Computed values

At the r²SCAN+rVV10 level, MgCp2 adsorbed on amorphous Si3N4 with 4.3 NH2 and 4.3 NH per nm² (coverage 0.86 per nm², intact) (remark: partly dissociated, with a bond stretched by over 18%; one small patch, and a learned potential made the glass; the surface is metastable, as it has a lower form) shows a minimum Mg-N distance between adsorbate Mg and surface N of 2.18 Å, a largest Δr(Mg–C) upon adsorption of 1.380 Å and a largest adsorption-induced change in C-C bond length of -0.018 Å.